{"compound": "reaction Pt(CH3)3(Cp)* → Pt(CH3)3* + (Cp)* on Si-terminated PtSi(011) (axes b < a < c) precovered with 5.7 I per nm²", "system": "slab area 1.58 × 10⁻¹⁴ cm² per cell", "method": "harmonic transition-state theory on r²SCAN+rVV10//rev-vdW-DF2", "remark": "the same calculation in rev-vdW-DF2 missed its lab check on clean surfaces' barriers; the surface itself rearranges; the layer rearranges into a higher form than its reference, and a lower one may exist; may be too fast, as any rise to the separated fragments isn't counted", "log10 of the forward rate constant in s⁻¹ at 200 °C": -1.0, "log10 of the forward rate constant in s⁻¹ at 300 °C": 1.2, "log10 of the forward rate constant in s⁻¹ at 400 °C": 2.7, "decadic logarithm of the reactive sticking coefficient at 300 °C in the absence of blocking by the layer": -12.7}
{"compound": "vapor-phase exchange reaction of ReCl5 with SiH3N(CH3)2 yielding Re(N(CH3)2)Cl4 and SiH3Cl", "method": "PBE0-D3(BJ)//ωB97X-D3(BJ)", "remark": "not checked against measurements; strong spin-orbit coupling is left out", "298 K reaction enthalpy [kJ/mol]": -100.9}
{"compound": "wolfram", "space_group": "Im-3m, no. 229", "system": "ordered alloy formed by replacing 1 out of every 16 W atoms with Ir, neutral W15Ir supercell, space group Pm-3m, uniaxial tension along [100], transverse stresses relaxed", "method": "GGA-PBEsol", "σ_true (tension, ε = 12.5%) [GPa]": 22.9, "σ_true (tension, ε = 13.8%) [GPa]": 22.4, "σ_true (tension, ε = 15%) [GPa]": 21.1}
{"compound": "InN(0001):H", "system": "reaction GeH4(g) + H* → GeH3* + H2(g) (exchange with a surface group; the molecule's H atom bonds to the surface group's H atom, and the rest of the molecule stays on the surface) at a surface In atom, fractional H surface coverage 0.75, slab supercell with 1.30 nm² surface area per side", "method": "r²SCAN+rVV10", "remark": "not checked against measurements", "forward reaction barrier from the adsorbed state [eV]": 0.76, "apparent barrier referenced to separated reactants [eV]": 0.22, "reverse activation barrier measured from the adsorbed final state [eV]": 0.85}
{"compound": "hydrogen interstitial (H_i) in amorphous In-Zn oxide with In:Zn = 2:1", "system": "168-atom model no. 1", "method": "HISS + transition-state theory with r²SCAN prefactors", "remark": "a learned potential made the glass; the activation energy is too high, to judge by measurements", "log10 of the diffusion pre-exponential factor D0 in cm²/s, charge state +1, 100 to 400 °C": -0.2}
{"compound": "orthorhombic rhodium monosilicide", "space_group": "Pnma, no. 62", "system": "Pt-on-Si substitution, chemical-potential range limited by precipitation of the pure elements or by vacancies forming spontaneously, without other compounds as competing phases", "method": "RPBE on r²SCAN geometries", "remark": "not checked against measurements", "heat of solution of bulk platinum at the Rh-rich limit [eV]": 1.23, "heat of solution of bulk platinum at the Si-rich limit [eV]": 2.82}
{"compound": "a shorted capacitor of tetragonal (P4mm) PbZr0.5Ti0.5O3 (001) between TiN(001) electrodes", "system": "16 cation planes thick, ending in (Zr,Ti)O2 below and PbO above, ordered alloy, rock-salt TiN strained to fit the film, abrupt single-domain model, polarized away from the top interface", "method": "LDA on r²SCAN+rVV10 geometries", "remark": "the same calculation in HSE06 missed its lab check; the electrode is strained by up to 5.5%; sensitive to spin; carriers spilled into the film in r2SCAN+rVV10, so barriers and fields reflect a pinned band edge, not the interface; electrons in the film probably pin an interface's barrier", "n-type SBH (polarization away from the interface) [eV]": 0.04, "Φn (P pointing toward the interface) [eV]": -0.30, "depth of the valence-band maximum below the electrode Fermi level (P away from the interface) [eV]": 2.30, "hole Schottky barrier height with polarization pointing toward the interface [eV]": 2.63}
{"compound": "isolated Nb adatom at the A-type step (square microfacet) of Ag(111)", "method": "r²SCAN+rVV10", "remark": "this method missed its lab check on barriers; the adatom is metastable, as it's lower once it enters or rearranges the surface", "Ed on the upper terrace (hop mechanism) [eV]": 0.021, "barrier to adatom hopping along the ascending step edge, on the lower terrace side [eV]": 0.329, "activation energy for hopping down over the step edge, starting at the upper edge [eV]": 0.664, "ESB for a descending hop (descent transition state relative to terrace transition state) [eV]": 0.683, "exchange barrier for interlayer transport down the step, measured from the upper-edge site [eV]": 0.112, "Schwoebel barrier for exchange at the step edge (descent saddle less terrace saddle) [eV]": 0.131}
{"compound": "GaP(110) (clean surface)", "system": "reaction H2O(g) → OH* + H* (dissociative adsorption; OH goes to the Ga atom and H to the P atom) at two bonded surface atoms (bare Ga and bare P), simulation box cross-sectional area: 1.25 nm2", "method": "r²SCAN+rVV10", "remark": "charges from the smooth valence density", "TS Bader charge summed over the atoms from the gas [e]": -0.38, "q_Bader of the atoms that came from the gas, with the products adsorbed [e]": -1.06}
{"compound": "Ir(111)-supported Pd5 cluster", "system": "not reacted with the substrate", "method": "r²SCAN+rVV10", "remark": "this method missed its lab check", "energy change on going from the flat-lying to the heaped or upright form [eV]": 1.22}
{"compound": "hexagonal AlCTa2", "space_group": "P63/mmc, no. 194", "system": "Sb-on-Ta substitution", "method": "r²SCAN", "remark": "not checked against measurements", "dissolution energy of Sb with elemental bulk Sb and Ta as reference states [eV]": 4.62}
{"compound": "hydroxylated MgO(111) with 13.1 bridging OH groups per nm²", "system": "band of the O-H stretch of hydrogen-bonded OH bonded to three Mg (3 modes per cell) at the reacting site after the step O-H* + HfCl4 → O-HfCl3* + HCl, computational cell 0.9 nm² in area", "method": "r²SCAN+rVV10", "remark": "such values missed their lab check in r2SCAN+rVV10; the product may have lower forms", "harmonic vibrational frequency (intensity-weighted average) [cm-1]": 3716, "harmonic wavenumber with deuterium substituted for hydrogen [cm-1]": 2706}
{"compound": "alpha-Al2O3", "space_group": "R-3c", "system": "Ga on Al's site next to La on Al's site, charge +2, spin 1, about C1 symmetry, nucleus: O with 2 Al at 1.89 to 1.94 Å, 1 Ga at 1.94 Å, 1 O at 2.17 Å and 1 La at 2.23 Å, 2.17 Å from the atom with the most spin", "method": "HSE06", "¹⁷O hyperfine coupling (Axx + Ayy + Azz)/3 [MHz]": -30.8, "¹⁷O dipolar hyperfine coupling T (A∥ = a_iso + 2T) [MHz]": -23.8, "¹⁷O CQ [MHz]": -3.85, "η": 0.54, "Voronoi spin population of the atom [electrons]": 0.277, "Ns↑ − Ns↓ in the atom's PAW sphere [electrons]": 0.009}
{"compound": "(110) surface of NiF2", "system": "reaction NiI* + F* + HI(g) → NiI2* + HF(g) at a top Ni atom (originally bonded to 5 F), periodic surface cell, 1.20 nm² in area", "method": "RPBE//r²SCAN+rVV10", "remark": "not checked against measurements", "reaction energy of the ligand uptake step [eV]": 0.51}
{"compound": "aqueous cleavage of the Si-C bond of SiF3-C≡CH (a cluster model of a low-k film, as made or after a plasma) by water", "system": "neat H₂O, associative path, 3 added explicit H₂O", "method": "ωB97M-V/SMD//B3LYP-D4", "remark": "this method missed its lab check; no saddle was found, so a constrained structure stands in for it", "ΔE‡_el (separated reactants → TS1, Si-O bond formation) [kJ/mol]": -20.1}
{"compound": "gas-phase formation of MoH4Cl and SiH3Cl from MoH3Cl2 and SiH4 via ligand exchange", "method": "ωB97X-D3(BJ)", "distance between the Mo and Cl atoms of the reacting bond in the first reactant [angstrom]": 2.22, "Mayer bond order (MBO) of the reactive Mo–Cl bond in the first reactant": 1.10, "Hirshfeld charge q_Mo in reactant 1 [e]": 0.53, "reacting Si-H bond distance in reactant 2 [angstrom]": 1.48, "Mayer bond order of the reacting Si-H bond in the second reactant": 0.96, "Hirshfeld charge of the silicon atom in the second reactant [e]": 0.29}
{"compound": "SiF3-NHBH2 + HF + H3O⁺ (aq), TS3 of Si-N cleavage, SiBN cluster model", "system": "3 further explicit waters, etchant at 1 mol/L, its parts already together, associative path; at this point: Si-N breaks", "method": "B3LYP-D4/C-PCM", "Si(central)–N(leaving) bond length [angstrom]": 2.295, "absolute value of the imaginary frequency [cm-1]": 190}
{"compound": "amorphous In-Ga-O with In:Ga = 1:2", "system": "O atom (bonded to 1 In and 2 Ga; to 2 In and 1 Ga without the defect; 1.58 Å from the defect) at an O vacancy (charge +2; the missing O was bonded to 2 Ga; nearest metals Ga at 1.9 Å, Ga at 2.7 Å, Ga at 2.8 Å, In at 2.8 Å and Ga at 3.1 Å)", "method": "r²SCAN", "remark": "such values missed their lab check; a learned potential made the glass", "¹⁷O quadrupole coupling constant (C_Q) [MHz]": 4.85, "quadrupole asymmetry parameter η": 0.70}
{"compound": "the reaction Rh(cod)(Cp)* + O* → Rh(cyclo[CCHCHCHCH])(cod)* + OH* on Rh(100)", "system": "cod: 1,5-cyclooctadiene", "method": "rev-vdW-DF2", "stretched C-H bond length in the TS geometry (bond breaking) [angstrom]": 1.48, "d(H–O) at the transition state for the incipient bond [angstrom]": 1.16, "ν‡ (magnitude of the imaginary frequency, fixed slab) [cm-1]": 974, "net Bader charge of the adsorbate at the transition state [e]": -0.63, "E_ZPE(TS) − E_ZPE(IS) [eV]": -0.12}
{"compound": "bilayer of α-In2Se3-type In2S3 (fourfold side up) on α-In2Se3-type In2S3 (fourfold side down) sliding from AbBcA BaCcB to AbBcA CbAaC stacking", "system": "4 GPa out-of-plane compression, bottom-to-top site notation, anions capitalized", "method": "r²SCAN+rVV10", "remark": "not checked against measurements; a layer's own planes slip at some shifts, so it may keep its form only by symmetry", "lattice constant (fixed at the monolayer value) [angstrom]": 3.868, "change in the electrostatic potential jump, upper minus lower vacuum [mV]": -11.7, "2D ferroelectric polarization (half the magnitude of the out-of-plane dipole change per area on switching) [pC/m]": 0.052}
{"compound": "gas-phase formation of RhHCl2 and GeH3Cl from RhCl3 and GeH4 via ligand exchange", "method": "PBE0-D3(BJ)//ωB97X-D3(BJ)", "remark": "not checked against measurements; a ground state's spin is unsure; a lower saddle may exist", "enthalpy of the singlet transition state for step 1 of 2 relative to the separated reactants at 298 K [kJ/mol]": -44.5}
{"compound": "wurtzite gallium mononitride", "space_group": "P63mc, no. 186", "system": "Be interstitial neighboring a Fe-on-Ga substitution, charge +1, Cs symmetry, local vibrational mode: the 7th highest of 7, in a phonon gap", "method": "r²SCAN", "remark": "its lab check passed, but had no case like this", "harmonic vibrational frequency [cm-1]": 435, "harmonic LVM frequency for ¹⁵N instead of ¹⁴N at one nitrogen located 1.79 Å from the defect beryllium [cm-1]": 430}
{"compound": "Si-doped BP (F-43m, 3.12% of B sites substituted, 1.3×10²¹ cm⁻³)", "system": "periodic neutral impurities, r2SCAN lattice of the undoped host, spin-orbit coupling neglected", "method": "TASK on r²SCAN geometries", "remark": "not checked against measurements", "dopant scattering strength for electrons 0.04 eV from the band edge at scattering vector 0.69 Å⁻¹, as rms matrix element times cell volume [eV Å³]": 10}
{"compound": "trigonal yttrium oxide fluoride", "system": "Cr-on-Y substitution", "method": "r²SCAN with HSE06 band edges", "remark": "less sure for a partly filled d or f shell; a charge may not be stable; the carriers may be the host's own; the host's gap may be too narrow; this method missed its lab check", "charge-state transition level (3-/2-) referenced to the VBM [eV]": 6.62, "charge-state transition level (3-/2-) under the CBM [eV]": 0.02}